Computed values

r²SCAN gives orthorhombic Ta<sub>2</sub>V (Cmcm, no. 63) a 5d-projected electron count per Ta site in the occupied bands of 4.0, an occupied Ta 5d band center relative to the Fermi level of -1.77 eV, a 3d-projected electron count per V site in the occupied bands of 3.9 and an occupied V 3d band center relative to the Fermi level of -1.36 eV.
r²SCAN predicts that monoclinic Au<sub>3</sub>InAl (P2<sub>1</sub>/m, no. 11) has a 5d-projected electron count per Au site in the occupied bands of 9.6, an occupied Au 5d band center relative to the Fermi level of -5.19 eV, a 5s-projected electron count per In site in the occupied bands of 1.3, an occupied In 5s band center relative to the Fermi level of -5.48 eV, a 5p-projected electron count per In site in the occupied bands of 2.1 and an occupied In 5p band center relative to the Fermi level of -4.00 eV.
r2SCAN+rVV10 gives tetragonal La<sub>2</sub>AgSb<sub>4</sub> (P-4m2, no. 115) a 5s-projected electron count per Sb site in the occupied bands of 1.6, an occupied Sb 5s band center relative to the Fermi level of -8.92 eV, a 5p-projected electron count per Sb site in the occupied bands of 3.5 and an occupied Sb 5p band center relative to the Fermi level of -2.13 eV.
r2SCAN+rVV10 predicts that monoclinic K<sub>2</sub>Cu<sub>2</sub>CrTe<sub>4</sub> (C2/m, no. 12) has a 3p-projected electron count per K site in the occupied bands of 6.0, an occupied K 3p band center relative to the Fermi level of -14.42 eV, a 3d-projected electron count per Cu site in the occupied bands of 9.8, an occupied Cu 3d band center relative to the Fermi level of -2.48 eV, a 3d-projected electron count per Cr site in the occupied bands of 4.8 and an occupied Cr 3d band center relative to the Fermi level of -2.10 eV.
r²SCAN gives tetragonal Fe<sub>2</sub>RhPd (P4/mmm, no. 123) a 3d-projected electron count per Fe site in the occupied bands of 6.4, an occupied Fe 3d band center relative to the Fermi level of -3.68 eV, a 4d-projected electron count per Rh site in the occupied bands of 8.4, an occupied Rh 4d band center relative to the Fermi level of -2.98 eV, a 4d-projected electron count per Pd site in the occupied bands of 9.3 and an occupied Pd 4d band center relative to the Fermi level of -3.58 eV.
r2SCAN+rVV10 gives triclinic C<sub>28</sub>H<sub>18</sub>Eu<sub>2</sub>N<sub>4</sub>O<sub>16</sub>S<sub>2</sub> (P-1, no. 2) a 3p-projected electron count per S site in the occupied bands of 1.4 and an occupied S 3p band center relative to the Fermi level of -6.91 eV.
r²SCAN gives trigonal K<sub>3</sub>PaSn<sub>2</sub>O<sub>6</sub> (P-3m1, no. 164) a 3p-projected electron count per K site in the occupied bands of 6.0, an occupied K 3p band center relative to the valence band maximum of -12.99 eV, a 6d-projected electron count per Pa site in the occupied bands of 1.7, an occupied Pa 6d band center relative to the valence band maximum of -3.43 eV, a 5f-projected electron count per Pa site in the occupied bands of 1.5 and an occupied Pa 5f band center relative to the valence band maximum of -2.47 eV.
r²SCAN gives La2Pd4CuAl3 (P-4m2) a 5d-projected electron count per La site in the occupied bands of 2.0, an occupied La 5d band center relative to the Fermi level of -2.43 eV, a 4f-projected electron count per La site in the occupied bands of 0.2, an occupied La 4f band center relative to the Fermi level of -2.00 eV, a 4d-projected electron count per Pd site in the occupied bands of 9.3 and an occupied Pd 4d band center relative to the Fermi level of -3.60 eV.
r2SCAN+U gives monoclinic La<sub>2</sub>MnVO<sub>6</sub> (P2<sub>1</sub>/c, no. 14) a 5d-projected electron count per La site in the occupied bands of 1.1, an occupied La 5d band center relative to the valence band maximum of -4.42 eV, a 4f-projected electron count per La site in the occupied bands of 0.2, an occupied La 4f band center relative to the valence band maximum of -3.41 eV, a 3d-projected electron count per Mn site in the occupied bands of 5.1 and an occupied Mn 3d band center relative to the valence band maximum of -3.02 eV.
r²SCAN gives HfNi12Zn3 (P4/mmm) a 5d-projected electron count per Hf site in the occupied bands of 3.3, an occupied Hf 5d band center relative to the Fermi level of -3.15 eV, a 3d-projected electron count per Ni site in the occupied bands of 8.9, an occupied Ni 3d band center relative to the Fermi level of -1.90 eV, a 3d-projected electron count per Zn site in the occupied bands of 10 and an occupied Zn 3d band center relative to the Fermi level of -7.21 eV.
r2SCAN+rVV10 gives orthorhombic C<sub>11</sub>H<sub>6</sub>As<sub>2</sub>Fe<sub>3</sub>O<sub>9</sub> (Cmc2<sub>1</sub>, no. 36) a 3d-projected electron count per Fe site in the occupied bands of 6.9, an occupied Fe 3d band center relative to the valence band maximum of -1.83 eV, a 1s-projected electron count per H site in the occupied bands of 0.6, an occupied H 1s band center relative to the valence band maximum of -5.27 eV, a 2p-projected electron count per C site in the occupied bands of 2.4 and an occupied C 2p band center relative to the valence band maximum of -5.59 eV.
r²SCAN gives Li2CdSn (F-43m) a 4d-projected electron count per Cd site in the occupied bands of 10, an occupied Cd 4d band center relative to the Fermi level of -10.10 eV, a 5s-projected electron count per Sn site in the occupied bands of 1.6, an occupied Sn 5s band center relative to the Fermi level of -8.21 eV, a 5p-projected electron count per Sn site in the occupied bands of 4.2 and an occupied Sn 5p band center relative to the Fermi level of -3.09 eV.
r2SCAN+U gives trigonal RbPbNpCl<sub>6</sub> (P-31c, no. 163) a 5f-projected electron count per Np site in the occupied bands of 4.2, an occupied Np 5f band center relative to the valence band maximum of -0.27 eV, a 3p-projected electron count per Cl site in the occupied bands of 5.5 and an occupied Cl 3p band center relative to the valence band maximum of -3.13 eV.
r²SCAN gives phase Egg (AlSiO<sub>3</sub>(OH)) a 3p-projected electron count per Al site in the occupied bands of 0.7, an occupied Al 3p band center relative to the valence band maximum of -4.33 eV, a 1s-projected electron count per H site in the occupied bands of 0.4, an occupied H 1s band center relative to the valence band maximum of -6.28 eV, a 3p-projected electron count per Si site in the occupied bands of 0.9 and an occupied Si 3p band center relative to the valence band maximum of -5.12 eV.
r²SCAN gives tetragonal WMo<sub>14</sub>Cr (P4/mmm, no. 123) a 5d-projected electron count per W site in the occupied bands of 4.8, an occupied W 5d band center relative to the Fermi level of -3.06 eV, a 4d-projected electron count per Mo site in the occupied bands of 5.2, an occupied Mo 4d band center relative to the Fermi level of -2.97 eV, a 3d-projected electron count per Cr site in the occupied bands of 5.0 and an occupied Cr 3d band center relative to the Fermi level of -2.21 eV.
r²SCAN predicts that Ti4Sb2P (Pbam) has a 3p-projected electron count per P site in the occupied bands of 3.8 and an occupied P 3p band center relative to the Fermi level of -4.03 eV.
r2SCAN+rVV10 gives Sn6SbAs2Te3 (C2/m) a 5s-projected electron count per Sn site in the occupied bands of 1.7, an occupied Sn 5s band center relative to the Fermi level of -6.51 eV, a 5p-projected electron count per Sn site in the occupied bands of 2.1, a 5s-projected electron count per Sb site in the occupied bands of 1.6, an occupied Sb 5s band center relative to the Fermi level of -9.31 eV and a 5p-projected electron count per Sb site in the occupied bands of 3.4.
r²SCAN gives monoclinic Y<sub>2</sub>Sc<sub>4</sub>C<sub>3</sub>Bi<sub>3</sub> (C2/c, no. 15) a 6p-projected electron count per Bi site in the occupied bands of 3.6 and an occupied Bi 6p band center relative to the Fermi level of -3.11 eV.
r²SCAN predicts that tetragonal BaCl<sub>2</sub>F<sub>8</sub> (I-4, no. 82) has a 5p-projected electron count per Ba site in the occupied bands of 6.0, an occupied Ba 5p band center relative to the valence band maximum of -9.69 eV, a 3p-projected electron count per Cl site in the occupied bands of 3.4, an occupied Cl 3p band center relative to the valence band maximum of -4.46 eV, a 2p-projected electron count per F site in the occupied bands of 5.4 and an occupied F 2p band center relative to the valence band maximum of -2.74 eV.
r²SCAN gives hexagonal YNi<sub>3</sub>Cu<sub>2</sub> (P6/mmm, no. 191) a 4d-projected electron count per Y site in the occupied bands of 2.2, an occupied Y 4d band center relative to the Fermi level of -2.93 eV, a 3d-projected electron count per Ni site in the occupied bands of 8.9, an occupied Ni 3d band center relative to the Fermi level of -1.67 eV, a 3d-projected electron count per Cu site in the occupied bands of 9.7 and an occupied Cu 3d band center relative to the Fermi level of -3.41 eV.
r²SCAN predicts that LaNpSn6 (P4/mmm) has a 5f-projected electron count per Np site in the occupied bands of 4.2, an occupied Np 5f band center relative to the Fermi level of -1.32 eV, a 5s-projected electron count per Sn site in the occupied bands of 1.5, an occupied Sn 5s band center relative to the Fermi level of -7.12 eV, a 5p-projected electron count per Sn site in the occupied bands of 2.4 and an occupied Sn 5p band center relative to the Fermi level of -2.95 eV.
r2SCAN+rVV10 gives Dy12C6I17 (C2/c) a 5d-projected electron count per Dy site in the occupied bands of 2.1, a 2p-projected electron count per C site in the occupied bands of 3.2, a 5p-projected electron count per I site in the occupied bands of 5.2 and an occupied I 5p band center relative to the valence band maximum of -4.27 eV.
r2SCAN+U predicts that triclinic FeP<sub>2</sub>TeO<sub>8</sub> (P-1, no. 2) has a 5p-projected electron count per Te site in the occupied bands of 1.8, an occupied Te 5p band center relative to the valence band maximum of -6.97 eV, a 2p-projected electron count per O site in the occupied bands of 4.9 and an occupied O 2p band center relative to the valence band maximum of -4.69 eV.
r²SCAN predicts that rhombohedral AcPtH<sub>2</sub> (R-3m, no. 166) has a 6d-projected electron count per Ac site in the occupied bands of 1.9, an occupied Ac 6d band center relative to the Fermi level of -3.68 eV, a 5f-projected electron count per Ac site in the occupied bands of 0.4, an occupied Ac 5f band center relative to the Fermi level of -3.72 eV, a 5d-projected electron count per Pt site in the occupied bands of 8.9 and an occupied Pt 5d band center relative to the Fermi level of -3.88 eV.
r²SCAN predicts that monoclinic ScZr<sub>6</sub>Fe<sub>2</sub> (C2/m, no. 12) has a 3d-projected electron count per Sc site in the occupied bands of 1.7, an occupied Sc 3d band center relative to the Fermi level of -1.43 eV, a 4d-projected electron count per Zr site in the occupied bands of 3.2, an occupied Zr 4d band center relative to the Fermi level of -1.66 eV, a 3d-projected electron count per Fe site in the occupied bands of 6.9 and an occupied Fe 3d band center relative to the Fermi level of -1.81 eV.
r²SCAN gives HfZr9Sn2 (P4/mmm) a 5p-projected electron count per Sn site in the occupied bands of 3.1 and an occupied Sn 5p band center relative to the Fermi level of -2.91 eV.
r2SCAN+U gives Rb2Cu3FeF12 (P1) a 4p-projected electron count per Rb site in the occupied bands of 6.0, an occupied Rb 4p band center relative to the valence band maximum of -8.64 eV, a 3d-projected electron count per Cu site in the occupied bands of 8.9, an occupied Cu 3d band center relative to the valence band maximum of -3.87 eV, a 3d-projected electron count per Fe site in the occupied bands of 5.5 and an occupied Fe 3d band center relative to the valence band maximum of -6.03 eV.
r²SCAN gives VMn2Al3 (P4mm) a 3d-projected electron count per V site in the occupied bands of 4.0, an occupied V 3d band center relative to the Fermi level of -1.93 eV, a 3d-projected electron count per Mn site in the occupied bands of 5.8, an occupied Mn 3d band center relative to the Fermi level of -2.67 eV, a 3p-projected electron count per Al site in the occupied bands of 2.4 and an occupied Al 3p band center relative to the Fermi level of -3.93 eV.
r²SCAN gives monoclinic KYb(NH<sub>2</sub>)<sub>4</sub> (C2/c, no. 15) a 2p-projected electron count per N site in the occupied bands of 4.4, an occupied N 2p band center relative to the valence band maximum of -2.97 eV, a 1s-projected electron count per H site in the occupied bands of 0.4 and an occupied H 1s band center relative to the valence band maximum of -5.77 eV.
r²SCAN predicts that tetragonal Ba<sub>2</sub>Pd<sub>4</sub>AgGe<sub>3</sub> (P-4m2, no. 115) has a 5p-projected electron count per Ba site in the occupied bands of 6.0, an occupied Ba 5p band center relative to the Fermi level of -13.32 eV, a 4d-projected electron count per Pd site in the occupied bands of 9.4, an occupied Pd 4d band center relative to the Fermi level of -3.13 eV, a 4d-projected electron count per Ag site in the occupied bands of 9.9 and an occupied Ag 4d band center relative to the Fermi level of -4.79 eV.
r2SCAN+rVV10 predicts that RbK2BiSe3 (P213) has a 6p-projected electron count per Bi site in the occupied bands of 2.6, a 4p-projected electron count per Se site in the occupied bands of 5.0 and an occupied Se 4p band center relative to the valence band maximum of -0.87 eV.
r2SCAN+rVV10 gives Cs3Y2I9 (P63/mmc) a 5p-projected electron count per Cs site in the occupied bands of 6.0, an occupied Cs 5p band center relative to the valence band maximum of -7.58 eV, a 4d-projected electron count per Y site in the occupied bands of 1.9, a 5p-projected electron count per I site in the occupied bands of 5.4 and an occupied I 5p band center relative to the valence band maximum of -1.36 eV.